| compound | case | method | remark | r(O-Zn) [angstrom] | r(O-Ga) [angstrom] | r(O_surf–C_ads) [angstrom] |
|---|---|---|---|---|---|---|
| amorphous InGaZnO4 with 6.9 OH groups/nm² | surface O atom (bonded to Zn and Ga, and to C of the adsorbate; 0.4 Å below the adsorbate-free surface's top heavy atom) beside intact adsorbed hexafluoroacetylacetone (enol), surface coverage 0.86 nm⁻² | r2SCAN+rVV10 | one small patch, and a learned potential made the glass; the surface is metastable, as it has a lower form; at best metastable, as a reacted form is lower; a bond of the surface opens | 1.95 | 2.03 | 1.42 |